Computed values

Calculations on TiOF in P41212 with HSE yield a theoretical direct band gap of 2.67 eV.